B2GP-PLYP-D3(BJ)//ωB97X-D3(BJ) run on electron-induced loss of a singly charged chlorine cation from gas-phase MgCl(NiPr2) leaving neutral Mg(NiPr2) and 2 free electrons (remark: not checked against measurements) finished: thermochemical threshold Eth(0 K) = 17.79 eV
r2SCAN-D4//ωB97X-D3(BJ) run on gas-phase dissociative electron attachment e⁻ + Zr(NMe2)3(SMe) → Zr(NMe2)2(SMe) + NMe2⁻ (remark: not checked against measurements) finished: thermochemical threshold Eth(0 K) = 3.20 eV
r2SCAN-D4//ωB97X-D3(BJ) run on gas-phase ion-pair formation e⁻ + SbMe2(OiPr) → SbMe2⁻ + OiPr⁺ (rearranged) + e⁻ (remark: not checked against measurements) finished: thermochemical threshold Eth(0 K) = 7.77 eV
r2SCAN-D4//ωB97X-D3(BJ) run on the gas-phase ion-pair formation e⁻ + SeH(OSiMe3) → SeH⁻ + OSiMe3⁺ (rearranged) + e⁻ (remark: not checked against measurements) finished: thermochemical threshold Eth(0 K) = 6.53 eV
CCSD(T)//ωB97X-D3(BJ) run on gas-phase ion-pair formation e⁻ + SbMe2(OSiMe3) → SbMe2⁺ + OSiMe3⁻ + e⁻ (remark: not checked against measurements) finished: thermochemical threshold Eth(0 K) = 8.28 eV
PBE0-D3(BJ)//ωB97X-D3(BJ) run on the gas-phase ion-pair formation e⁻ + Zr(SiH3)(NMe2)3 → Zr(SiH3)(NMe2)2⁻ + NMe2⁺ (rearranged) + e⁻ (remark: not checked against measurements) finished: thermochemical threshold Eth(0 K) = 9.16 eV
CCSD(T)//ωB97X-D3(BJ) run on gas-phase dissociative ionization e⁻ + Zr(NMe2)(OH)3 → Zr(OH)3⁺ + NMe2 + 2 e⁻ (remark: not checked against measurements) finished: thermochemical threshold Eth(0 K) = 10.14 eV
PBE0-D3(BJ)//ωB97X-D3(BJ) run on the gas-phase dissociative ionization e⁻ + AsH2(hmds) → AsH(hmds)⁺ + H + 2 e⁻, hmds: bis(trimethylsilyl)amido (remark: not checked against measurements) finished: thermochemical threshold Eth(0 K) = 9.40 eV
PBE0-D3(BJ)//ωB97X-D3(BJ) run on gas-phase ion-pair formation e⁻ + Cr(CO)5(CNMe) → Cr(CO)4(CNMe)⁻ + CO⁺ + e⁻, CNMe: methyl isocyanide (remark: not checked against measurements) finished: thermochemical threshold Eth(0 K) = 14.16 eV
r2SCAN-D4//ωB97X-D3(BJ) run on gas-phase dissociative ionization e⁻ + NbPhCl4 → NbCl4⁺ + Ph + 2 e⁻ (remark: not checked against measurements) finished: thermochemical threshold Eth(0 K) = 9.68 eV
CCSD(T)//ωB97X-D3(BJ) run on gas-phase dissociative ionization e⁻ + SiCl3(NHtBu) → SiCl3 + NHtBu⁺ (rearranged) + 2 e⁻ (remark: not checked against measurements) finished: thermochemical threshold Eth(0 K) = 9.59 eV
PBE0-D3(BJ)//ωB97X-D3(BJ) run on the gas-phase ion-pair formation e⁻ + P(SiMe3)Cl2 → PCl2⁻ + SiMe3⁺ + e⁻ (remark: not checked against measurements) finished: thermochemical threshold Eth(0 K) = 7.57 eV